DFT results

crystal & symmetry & case & method & remark & result \\
\hline
added chlorine atom in amorphous MoN & - & in one cell, at the most stable site, with nearby atoms Mo 2.38, Mo 2.41, Mo 2.49, N 2.61, N 2.71 Å away & r²SCAN & a most stable site has a host atom moved to another place, and a lower one may have been missed; a learned potential made the glass & frequency of the lowest of three localized Cl vibrations with the host held fixed 184 cm-1; rigid-host ν$_{vib}$(Cl) for the middle of the three modes 269 cm-1; Cl vibrational frequency (frozen host, highest of three modes) 398 cm-1 \\
bare (0001) face of ruthenium & - & reaction Ru(tmm)(CO)3 → Ru(tmm)(CO)2* + CO* (Ru(tmm)(CO)3 = tricarbonyl(trimethylenemethane)ruthenium) at a full inhibitor layer of iodoethane (bound by EtI → C2H4* + I* + ½ H2; 2.5 per nm²), less one molecule per cell,, surface cell area 1.57 nm² & optB88-vdW//r2SCAN+rVV10 & not checked against measurements; the inhibitors move aside, over an unknown barrier & energy of the adsorbed products relative to the separated reactants -2.57 eV \\
amorphous In-Ga-Zn oxide (In:Ga:Zn = 5:1:6) & - & In atom (with a share of the trapped electrons; neighbours O at 2.09, 2.17, 2.19 and 2.38 Å; nearest metal In at 2.78 Å; 2.77 Å from the defect) at interstitial H (charge -1; as a hydroxyl; nearest metals Zn at 2.4 Å, In at 2.6 Å, In at 2.8 Å, In at 2.9 Å and In at 3.1 Å) & r²SCAN & a learned potential made the glass; metals trap two of the electrons, and in HSE06 such forms are almost never as stable as charge +1; includes a lasting rearrangement of the glass & change in s-orbital occupation in the atomic sphere relative to the same atom in the defect-free structure 0.11 \\
amorphous InGaZnO_x (In/Ga/Zn molar ratio 1/3/2) & - & O atom (bonded to 2 In, 1 Ga and 1 Zn; 3.29 Å from the defect) at an O vacancy holding one H (charge -1; as H on metal; the missing O was bonded to 2 In, 1 Ga and 1 Zn; nearest metals Ga at 1.8 Å, In at 1.9 Å, Zn at 2.6 Å, In at 3.0 Å and Ga at 3.6 Å) & r²SCAN & such values missed their lab check; a learned potential made the glass; it may ionize in a larger cell; metals trap two of the electrons, and in HSE06 such forms are almost never as stable as charge +1 & C_Q(¹⁷O) -3.14 MHz; asymmetry parameter η of the electric field gradient tensor 0.48 \\
ZrSiO$_4$ (amorphous) & - & one He atom, at one supercell's bottleneck, ringed by 3 Zr, 4 Si and 7 O atoms and centred 1.59 Å from the nearest atom of the empty host, with a closest He–O contact of 2.08 Å & r2SCAN+rVV10 & a learned potential made the glass & length of the activated jump 4.6 Å; largest shift in position of a glass atom from before to after the hop 0.1 Å; E$_m$ of that single hop from its higher-energy site (coarser settings) 0.64 eV; ΔE‡ for that one hop from the deeper to the shallower site (coarser settings) 0.95 eV \\
CH$_3$CH(CH$_3$)O* → CH$_3$C(CH$_3$)O* + H* on W(110) & - & - & optB88-vdW//rev-vdW-DF2 & not checked against measurements & ΔE of reaction with adsorbates at infinite separation -0.04 eV \\
Si$_{40}$O$_{40}$N$_{18}$C$_{10}$H$_{14}$ model of amorphous SiOCN with 11 at.% hydrogen & - & reaction Si-O + HF → Si-F + H-O of one molecule with one Si-O bond, single 1.63 Å bond picked for low TS energy, attacked Si 4-fold coordinated by O, leaving O 2-fold coordinated by Si, bond angle at that O 144° & r2SCAN+rVV10 & this method missed its lab check on reaction energies; the glass is a bond-switching model & ΔE$_r$ with respect to the isolated gas molecule and the empty glass host (exothermic if < 0) -1.34 eV \\
Ir (iridium) & Fm$\bar{3}$m, cubic & suspended (110)-oriented film, 1.09 nm in thickness,, 8-atomic-layer-thick film & r²SCAN & magnetic here, unlike the bulk, perhaps spuriously & relaxed interlayer spacing d_1,2 (layers numbered from the top) 1.158 Å; relaxed interlayer spacing d_2,3 (layers numbered from the top) 1.449 Å; relaxed interlayer spacing d_3,4 (layers numbered from the top) 1.366 Å \\
otherwise H-terminated Si(001)-(2×1) with rebonded SB steps & - & reaction Ge2H6(g) → Ge2H5* + H* (dissociative adsorption) at two neighbouring rebonded atoms at a step's foot (bare Si and bare Si), 4.73 nm² supercell & RPBE//r2SCAN+rVV10 & r2SCAN+rVV10 missed its lab check on barriers; the saddle may be that of another motion & activation barrier from the adsorbed state -0.08 eV; apparent barrier referenced to separated reactants 0.00 eV; reverse barrier height E$_b$,rev 2.07 eV; energetic span of the reaction path (largest rise from any state to a later one) 0.07 eV \\
the gas-phase dissociative ionization e⁻ + Rh(NO) → Rh + NO⁺ + 2 e⁻ & - & - & B2GP-PLYP-D3(BJ)//ωB97X-D3(BJ) & not checked against measurements; a ground state's spin is unsure; an atom's spin-orbit lowering may be too small & reaction threshold energy from thermochemistry at 0 K 12.63 eV \\
Σ5 (310)[001] symmetric tilt grain boundary in CsCl-type IrAl & - & - & PBEsol & not checked against measurements & W$_{sep}$ (work of separation) 3.85 J/m2 \\
polar orthorhombic (Pca21) HfO$_2$ with Ti on 6.25% of the cation sites & - & stress-free cell, one SQS of composition Hf$_{30}$Ti$_2$O$_{64}$, uniform +P to -P reversal, polar ↔ spacer layers & r2SCAN+rVV10 & this method missed its lab check; real films switch at far lower fields & intrinsic coercive field for forward switching, from the steepest slope of the energy path 13.2 MV/cm; homogeneous-switching coercive field from the path's steepest slope, backward 13.3 MV/cm \\
layer-ordered wurtzite AlN with In on 8.33% of cation sites, filling one basal plane after the next adjacent one & - & no applied stress or strain, modeled with an Al$_{44}$In$_4$N$_{48}$ cell & LDA & the same calculation in r2SCAN+rVV10 missed its lab check & kt² 7.0 % \\
CoSi$_2$ (cobalt disilicide) & Fm$\bar{3}$m, cubic & (100) slab, fluorite-type structure, 15.9 Å slab, relaxed in the 1×1 cell, cut between atomic planes 1.33 Å apart, with Co outermost on one side and Si on the other, on the side cut with Co outermost, for the Si atom 1.24 Å below the outermost atom & r²SCAN & r2SCAN probably overstates the clean faces' magnetism & atomic displacement along the outward surface normal from the bulk-truncated position 0.00 Å; in-plane displacement from the bulk position 0.00 Å; q$_{Bader}$ 0.67 e; minimum Si-Co distance 2.249 Å; atomic magnetic moment 0.00 Bohr magnetons \\
a-InGaZnO$_4$ & - & In atom (bonded to 6 O; 3.52 Å from the defect) at an O vacancy holding two H (charge 0; as two H on metals; the missing O was bonded to 2 Ga and 1 Zn; nearest metals Ga at 1.9 Å, Zn at 2.1 Å, Ga at 2.5 Å, Ga at 3.1 Å and Zn at 3.4 Å) & r²SCAN & such values missed their lab check, which had only other elements; a learned potential made the glass & ¹¹⁵In nuclear quadrupole coupling constant (C_Q) 217 MHz; asymmetry parameter η of the electric field gradient tensor 0.75 \\
clean monoclinic HfO$_2$($\bar{1}$11) surface & - & Hf atom (in C6H18HfN3; bonded to 3 N, and to 3 O of the surface) of the adsorbed product of the step Hf(NMe2)4 → Hf(NMe2)3* + NMe2*, at a coverage of 0.76/nm² & PBEsol ΔSCF on r2SCAN+rVV10 geometries & not checked against measurements; the product may have lower forms; less sure for a transition metal in a compound & ΔBE(Hf 4f7/2) vs. Hf bound to 4 N in Hf(NMe2)4(g) 0.91 eV \\
amorphous ternary oxide containing indium and gallium in a mole ratio of 2 to 1 & - & O atom (bonded to 4 In; to 3 In without the defect; 3.80 Å from the defect) at an O vacancy holding one H (charge -1; as H on metal; the missing O was bonded to 3 In and 1 Ga; nearest metals In at 1.7 Å, Ga at 2.2 Å, In at 2.2 Å, Ga at 2.5 Å and Ga at 3.5 Å) & r²SCAN & such values missed their lab check; a learned potential made the glass; metals trap two of the electrons, and in HSE06 such forms are almost never as stable as charge +1 & C_Q(¹⁷O) 3.22 MHz; asymmetry parameter η of the electric field gradient tensor 0.75 \\
gaseous SnMe3Br & - & name: bromotrimethyltin & ωB97M-V//ωB97X-D3(BJ) & - & tin 5p content of the orbital containing the added electron in the relaxed negative ion 37 %; tin 5s content of the orbital containing the added electron in the relaxed negative ion 20 %; bromine 4p content of the orbital containing the added electron in the relaxed negative ion 18 %; carbon 2p content of the orbital containing the added electron in the relaxed negative ion 12 %; hydrogen 1s content of the orbital containing the added electron in the relaxed negative ion 4 %; root-mean-square radius of the excess electron's orbital at the optimized anion geometry 2.3 Å \\
Hf$_2$Si (dihafnium silicide) & I4/mcm, tetragonal & V$_{\mathrm{Hf}}$ defect & r²SCAN & not checked against measurements & migration volume ΔV$_m$ along [001] 2.3 Å^3; Vineyard attempt frequency along c 7.8 THz; modulus of the saddle-point imaginary phonon frequency for c-axis migration 2.5 THz \\
parallel bilayer of MoS2 with its upper layer shifted 5/12 of the cell's long diagonal from AbA AbA stacking & - & at +4% biaxial strain, sites lettered from the bottom, anions in capitals, AbA BcB is at 1/3 & r2SCAN+rVV10 & not checked against measurements & relative energy with respect to AbA BcB stacking 9.69 meV per unit cell; vertical distance between the nearest atomic planes of adjacent layers 3.113 Å; potential step (top vacuum minus bottom vacuum) -42.3 mV \\
TiSi$_2$ (titanium disilicide) & Fddd, orthorhombic & indium diffusion via vacancies, Si-site substitutional–vacancy pair, vacancy also on the Si site, a shortest and c longest axis & r²SCAN & not checked against measurements; activation energies built on it missed their lab check & migration energy in the (001) plane 0.89 eV; upper bound on the 3D migration barrier 1.11 eV; E$_{saddle}$,max (solute hops) − E$_{min}$ (solute–vacancy pair) 0.89 eV \\
CuAl$_2$ (copper dialuminide) & I4/mcm, tetragonal & V$_{\mathrm{Al}}$ defect & r²SCAN & this method missed its lab check on diffusion in compounds & basal-plane migration energy 0.57 eV; E$_a$ for diffusion in the a–b plane, formation energy included, stoichiometric material at 300 °C 1.79 eV; migration barrier along c 0.57 eV; E$_a$ of diffusion along [001], formation energy included, stoichiometric material at 300 °C 1.79 eV \\
gaseous MnO2⁺ & - & triplet, cation of: manganese dioxide & ωB97X-D3(BJ) & a ground state's spin is unsure & harmonic wave number ν̃ of vibration 1 of 3 in order of increasing energy 341 cm-1; harmonic wave number ν̃ of vibration 2 of 3 in order of increasing energy 1127 cm-1; harmonic wave number ν̃ of vibration 3 of 3 in order of increasing energy 1173 cm-1 \\
the reaction AlH2(N(CH3)2)* → AlH(N(CH3)2)* + H* on Al-terminated RuAl(100) & - & - & harmonic transition-state theory on RPBE//rev-vdW-DF2 & - & log10 k$_f$(200 °C) in s⁻¹ 4.7; log10 k$_f$(300 °C) in s⁻¹ 6.2; log10 k$_f$(400 °C) in s⁻¹ 7.2; log10 of the reverse reaction rate per site in s⁻¹ at unit coverages and 300 °C 9.8; base-10 logarithm of the reactive sticking coefficient at 300 °C 0.0 \\